DFT results

compound & case & method & remark & Zn 2p3/2 core-level shift with respect to the substrate line [eV] & initial-state contribution to the substrate-referenced zinc 2p3/2 binding-energy shift [eV] \\
\hline
hydroxylated wurtzite ZnO(0001), with 5.6 bridging OH per nm² & surface Zn atom (bonded to 4 O; 1.3 Å below the adsorbate-free surface's top heavy atom) beside the adsorbed product of the step OH* + H2O2 → OOH* + H2O, coverage 0.92 per nm² & r²SCAN ΔSCF on r²SCAN+rVV10 geometries & the slab has an unscreened polarization field; the slab's own field lowers the top's lines by roughly 0.2 eV against the substrate's; the product may have lower forms & 0.68 & 0.46 \\